Calculated properties

BaMo0.5Sn0.5(PO4)2 (space group P-1), random mixed crystal / r2SCAN+U / average Mo–O bond length: 2.03 Å / average Sn–O bond length: 2.04 Å
CaCr0.5Al1.5O4 (space group Pnma), random mixed crystal / r2SCAN+U / average Cr–O bond length: 2.00 Å / average Al–O bond length: 1.94 Å
Ag2Zn0.75Fe0.25SiS4 (space group Pc), random mixed crystal / r²SCAN / average Zn–S bond length: 2.34 Å / average Fe–S bond length: 2.33 Å
ZnSnSbAs (space group I-42d), random mixed crystal / r2SCAN+rVV10 / average Zn–Sb bond length: 2.62 Å / average Zn–As bond length: 2.47 Å / average Sn–Sb bond length: 2.80 Å / average Sn–As bond length: 2.64 Å
Zr0.5Hf0.5O2 (space group P21/c), random mixed crystal / r²SCAN / average Zr–O bond length: 2.16 Å / average Hf–O bond length: 2.15 Å
Y0.75Ca0.25B6 (space group Pm-3m), random mixed crystal / r²SCAN / average Y–B bond length: 3.01 Å / average Ca–B bond length: 3.02 Å
CuGaTe0.75Se1.25 (space group I-42d), random mixed crystal / r2SCAN+rVV10 / average Cu–Te bond length: 2.54 Å / average Cu–Se bond length: 2.41 Å / average Ga–Te bond length: 2.60 Å / average Ga–Se bond length: 2.45 Å
Gd2Si0.125Ge0.875O5 (space group P21/c), random mixed crystal / r²SCAN / average Si–O bond length: 1.64 Å / average Ge–O bond length: 1.76 Å
BaCr0.5Co0.5P2O7 (space group P-1), random alloy / r2SCAN+U / average Cr–O bond length: 2.11 Å / average Co–O bond length: 2.07 Å
Mn0.5In0.5Pd3 (space group I4/mmm), random mixed crystal / r²SCAN / average Mn–Pd bond length: 2.78 Å / average In–Pd bond length: 2.81 Å
V0.75Nb0.25B2 (space group P6/mmm), random alloy / r²SCAN / average V–B bond length: 2.32 Å / average Nb–B bond length: 2.36 Å
Cu2Cd0.75Mn0.25GeS4 (space group Pmn21), random alloy / r²SCAN / average Cd–S bond length: 2.54 Å / average Mn–S bond length: 2.44 Å
Sr0.969Cr0.031O (space group Fm-3m), random mixed crystal / r²SCAN / average Sr–O bond length: 2.58 Å / average Cr–O bond length: 2.44 Å
NiW0.75Mo0.25O4 (space group P2/c), random mixed crystal / r2SCAN+U / average W–O bond length: 1.94 Å / average Mo–O bond length: 1.94 Å
AgIn0.367Al0.633O2 (space group R-3m), random mixed crystal / r²SCAN / average In–O bond length: 2.15 Å / average Al–O bond length: 1.94 Å
In2O2.812Se0.188 (space group Ia-3), random mixed crystal / r²SCAN / average In–O bond length: 2.22 Å / average In–Se bond length: 2.50 Å
Sc0.5Mn0.5Se (space group Fm-3m), random mixed crystal / r²SCAN / average Sc–Se bond length: 2.74 Å / average Mn–Se bond length: 2.71 Å
Mg0.625Ni0.375S (space group Fm-3m), random alloy / r²SCAN / average Mg–S bond length: 2.57 Å / average Ni–S bond length: 2.48 Å
Cd0.486Zn0.514Se (space group F-43m), random mixed crystal / r2SCAN+rVV10 / average Cd–Se bond length: 2.63 Å / average Zn–Se bond length: 2.46 Å
In0.208Lu1.792O3 (space group Ia-3), random mixed crystal / r²SCAN / average In–O bond length: 2.21 Å / average Lu–O bond length: 2.23 Å
Sn0.967C0.033 (space group Fd-3m), random mixed crystal / r²SCAN / average Sn–Sn nearest-neighbor distance: 2.84 Å / average Sn–C bond length: 2.31 Å
Zr0.25Hf0.75 (space group P63/mmc), random mixed crystal / r²SCAN / average Zr–Zr nearest-neighbor distance: 3.19 Å / average Zr–Hf bond length: 3.18 Å / average Hf–Hf nearest-neighbor distance: 3.17 Å
Cu3As0.125Sb0.875Se4 (space group I-42m), random mixed crystal / r²SCAN / average As–Se bond length: 2.48 Å / average Sb–Se bond length: 2.61 Å
TiNi0.25Cu0.75Si (space group Pnma), random alloy / r²SCAN / average Ni–Si bond length: 2.31 Å / average Cu–Si bond length: 2.35 Å